Calculated properties

amorphous HfO$_{2}$ with 6.7 OH/nm², reaction O-H* + HfCl4 → O-HfCl3* + HCl at a full inhibitor layer of butylamine (bound by BuNH2 + OH* → C4H10N* + H2O; 4.2 per nm²), less one molecule per cell,, 1.19 nm² supercell | ωB97M-V//r2SCAN+rVV10 (remark: not checked against measurements; an unconfirmed saddle; one patch of a glass that a learned potential made) | E$_{TS}$ relative to the separated reactants: -1.12 eV | activation barrier from the adsorbed state: 1.14 eV | transition-state energy difference between the inhibited and uninhibited surfaces (inhibited − uninhibited, each at its best site): 0.49 eV
amorphous SiO2 with 4.1 OH per nm², reaction O-H* + Ru(cymene)(chd) → O-Ru(chd)(cymene·H)* (Ru(cymene)(chd) = (1,3-cyclohexadiene)(p-cymene)ruthenium) at a full inhibitor layer of bis(dimethylamino)dimethylsilane (bound by SiMe2(NMe2)2 + H* → SiC4H12N* + C2H7N; 2.1 per nm²), 1.45 nm² cell | optB88-vdW//r2SCAN+rVV10 (remark: not checked against measurements; from a constrained structure, not a true saddle; one patch of a glass that a learned potential made; the slab has a lower form) | E$_{TS}$ relative to the separated reactants: 1.01 eV | activation barrier from the adsorbed state: 2.18 eV | transition-state energy difference between the inhibited and uninhibited surfaces (inhibited − uninhibited, each at its best site): 1.08 eV
pristine Cu(111), reaction [C4H9S]* + AlCl3 → Cl* + [C4H9S]AlCl2* at a full inhibitor layer of butanethiol (bound by BuSH → C4H9S* + ½ H2; 6.1 per nm²), less one molecule per cell,, 1.48 nm² supercell | optB88-vdW//r2SCAN+rVV10 (remark: not checked against measurements; the top may be a constrained point on the way into the layer) | E$_{TS}$ relative to the separated reactants: -0.37 eV
bare Mo(110), reaction Mo(cht)(CO)3 → Mo(cht)(CO)2* + CO* (Mo(cht)(CO)3 = tricarbonyl(cycloheptatriene)molybdenum) at a full inhibitor layer of pyridine (bound by pyridine → C5H4N* + ½ H2; 4.6 per nm²), 1.54 nm² cell | optB88-vdW//r2SCAN+rVV10 (remark: not checked against measurements; a spectator ligand has slipped on or left its metal; from a constrained structure, not a true saddle; the inhibitors move aside, over an unknown barrier; the top may be a constrained point on the way into the layer) | E$_{TS}$ relative to the separated reactants: 2.73 eV | transition-state energy difference between the inhibited and uninhibited surfaces (inhibited − uninhibited, each at its best site): 7.38 eV